We ran r2SCAN meta-GGA on ScNi4As2 (space group Cmmm, No. 65) and found that its theoretical density is 7.47 g/cc, its energy relative to competing phases is 184 meV atom⁻¹, its cohesive energy (E_coh) is 4.48 eV per atom and its density of states at the Fermi energy is 0.72 per eV per atom.
We ran r2SCAN meta-GGA on trigonal barium disilicide (space group P-3m1, No. 164) and found that its weighted surface energy of the Wulff shape is 0.50 J/m2, its Wulff area ratio A_{hkl}/A_total for the dominant form is 27 %, its flatness of the crystal's equilibrium form is 1, its particle elongation (Gibbs–Wulff construction) is 1.39, its sphericity (Wulff construction) is 0.93 and its formation energy of a 5 nm nanoparticle is -0.321 eV per atom.
When CsHf12B16Sb8 (space group P-3m1, No. 164) is calculated with r2SCAN+rVV10, the formation enthalpy is -0.81 eV per atom.
We ran r2SCAN+U on a (100)-oriented surface of CaMnGeO5 (space group C2/c, No. 15) and found that its γ_surf is 0.88 J/m2.
We ran r2SCAN meta-GGA on SrTh2Zr6N9 (space group C2/m, No. 12) and found that its volume is 13.6 Å³/atom.
We ran r2SCAN meta-GGA on tellurium dioxide (space group Pnma, No. 62) and found that its magnetic moment is 0.00 μB/atom.
When Al2Te2Se (space group Cc, No. 9) is calculated with HSE06 hybrid DFT, the computed direct gap Eg^dir is 2.92 eV and the computed SOC-corrected band gap is 2.69 eV.
We ran r2SCAN meta-GGA on Nb5Ge3 (space group P4mm) and found that its volume is 17.1 Å³/atom.